Simulation summary

[WC] Ca4SeO3 in Pm-3m (remark: doubtful: it includes the strain energy of another functional's geometry): energy relative to the composition-weighted average of CaO and CaSe in their Fm-3m forms = 387.6 meV/atom